Calculated properties

PBEsol on r2SCAN geometries run on substitutional antimony on an ruthenium site in a-Ru50Ta50, sample mean, one value per site (remark: the same calculation in r2SCAN missed its lab check; a learned potential made the glass; only 1 site gave a value; sites were chosen for an easy hop of the host's atom) finished: vacancy-assisted diffusion activation energy measured from the Ru self-diffusion value (difference of migration barriers, less the binding to the vacancy) = -0.78 eV
r2SCAN run on substitutional zinc on an ruthenium site in a-Ru50Ta50, sample mean, one value per site (remark: this method missed its lab check; a learned potential made the glass; only 2 sites gave a value; sites were chosen for an easy hop of the host's atom) finished: vacancy-assisted diffusion activation energy measured from the Ru self-diffusion value (difference of migration barriers, less the binding to the vacancy) = -0.05 eV
PBEsol on r2SCAN geometries run on V-for-Ru substitution in amorphous Ru80P20, sample mean, one value per site (remark: the same calculation in r2SCAN missed its lab check; a learned potential made the glass; sites were chosen for an easy hop of the host's atom) finished: vacancy-assisted diffusion activation energy measured from the Ru self-diffusion value (difference of migration barriers, less the binding to the vacancy) = -0.27 eV
RPBE on r2SCAN geometries run on Pd on Ru's site in amorphous Ru72B28, mean over sites (remark: the same calculation in r2SCAN missed its lab check; a learned potential made the glass; some hops differ from the host atom's; sites were chosen for an easy hop of the host's atom) finished: vacancy-assisted diffusion activation energy measured from the Ru self-diffusion value (difference of migration barriers, less the binding to the vacancy) = -0.65 eV
PBEsol on r2SCAN geometries run on substitutional lithium on an ruthenium site in a-Ru50Ti50, sample mean, one value per site (remark: the same calculation in r2SCAN missed its lab check; a learned potential made the glass; only 2 sites gave a value; sites were chosen for an easy hop of the host's atom) finished: vacancy-assisted diffusion activation energy measured from the Ru self-diffusion value (difference of migration barriers, less the binding to the vacancy) = -0.08 eV
r2SCAN run on substitutional sodium on an ruthenium site in a-Ru80P20, sample mean, one value per site (remark: this method missed its lab check; a learned potential made the glass; only 1 site gave a value; sites were chosen for an easy hop of the host's atom) finished: vacancy-assisted diffusion activation energy measured from the Ru self-diffusion value (difference of migration barriers, less the binding to the vacancy) = -1.85 eV